{"formula": "Zr3Zn4Ga2", "sg": "No. 12", "xc": "DFT-r2SCAN", "partial DOS of Zr 4d states at EF per eV and Zr atom": 0.87, "partial DOS of Zn 3d states at EF per eV and Zn atom": 0.015, "partial DOS of Ga 4s states at EF per eV and Ga atom": 0.006, "partial DOS of Ga 4p states at EF per eV and Ga atom": 0.14}
{"formula": "Sc2GeN", "sg": "P63/mmc", "xc": "DFT-r2SCAN", "K0 [GPa]": 131}
{"formula": "Sc4IrAg", "sg": "No. 216", "xc": "DFT-r2SCAN", "L* (CIELAB colour)": 82, "CIE 1976 a* coordinate": -5, "CIE b*": 7, "CIELAB chroma": 9}
{"formula": "Cs2Ti(BO3)2", "sg": "No. 166", "xc": "DFT-r2SCAN", "energy above the convex hull [meV per atom]": 52, "cohesive energy (E_coh) [eV atom⁻¹]": 5.87, "density [g/cm3]": 4.17}
{"formula": "BaCaBiH", "sg": "No. 129", "xc": "r2SCAN+rVV10", "H 1s electron count per atom (filled states)": 1.6, "barycentre of the filled part of the H 1s band referenced to the valence band edge Ev [eV]": -1.80}
{"formula": "Zr4Zn2S", "sg": "No. 12", "xc": "DFT-r2SCAN", "elastic constant C11 [GPa]": 134, "elastic constant C12 [GPa]": 109, "elastic constant C13 [GPa]": 78.0, "elastic constant C22 [GPa]": 159, "elastic constant C23 [GPa]": 103, "elastic constant C33 [GPa]": 200}
{"formula": "BaHfGeO5", "sg": "No. 15", "xc": "DFT-r2SCAN", "Ba 5p electron count per atom (filled states)": 5.9, "barycentre of the filled part of the Ba 5p band referenced to the valence band edge Ev [eV]": -9.94, "Hf 5d electron count per atom (filled states)": 1.7, "barycentre of the filled part of the Hf 5d band referenced to the valence band edge Ev [eV]": -2.71, "Ge 4s electron count per atom (filled states)": 0.5, "barycentre of the filled part of the Ge 4s band referenced to the valence band edge Ev [eV]": -6.74}
{"formula": "Ti3V3C", "sg": "No. 227", "xc": "DFT-r2SCAN", "K0 [GPa]": 158}